We ran LAK on Pd2RhAl3 (P-3m1) and found that its average DOS within approximately ±0.4 eV of the Fermi level is 0.427 states/eV per atom. We ran WC on TiBiS2 (P-6m2) (+3.6% shear strain between [11-20] and [0001]) and found that its average DOS within approximately ±0.2 eV of the Fermi level is 0.762 states/eV per atom, its spin polarization around the Fermi energy is -2.28 % and its maximum local spin moment is 0.127 Bohr magnetons. When NbNiSn (P6₃/mmc) is calculated with DFT-PBEsol, the K0 is 175 GPa. When Cs₄CuBr₃ (Cmmm) is calculated with BLYP+SOC, the K0 is 8 GPa.